Calculated properties

compound & symmetry & theory & V/N [Å³/atom] \\
\hline
MnGa11Se30 & P1, No. 1 & r2SCAN+rVV10 & 25.1 \\
cadmium perrhenate & P-3m1, No. 164 & DFT-r2SCAN & 18.2 \\